Calculated properties

aqueous cleavage of the Si-O bond of Si(OH)3-OB(OH)3⁻ (a cluster model of borosilicate glass) by HF with HCl, 3 further explicit waters, etchant at 1 mol/L, its parts already together, associative path by LC-ωPBE-D3(BJ)/SMD//B3LYP-D4 (remark: this method missed its lab check; in ωB97M-V/SMD it lies below a neighboring minimum, so is no barrier from that side) -> Gibbs free energy of the second transition state (H transfer) relative to the separated reactants at 25 °C -7.2 kJ/mol, ΔG(TS4) vs. separated reactants (H transfer, 25 °C) -7.8 kJ/mol
wet-chemical scission of the organosilicate low-k model compound Si(OSiH3)(CH3)2–OSiH3 at its Si–O bond by HF combined with HCl in aqueous medium, 3 further explicit waters, etchant at 1 mol/L, its parts already together, associative path by LC-ωPBE-D3(BJ)/SMD//B3LYP-D4 (remark: this method missed its lab check; in ωB97M-V/SMD it lies below a neighboring minimum, so is no barrier from that side) -> Gibbs free energy of TS2 (Si–O bond cleavage) relative to the separated reactants at 25 °C 74.2 kJ/mol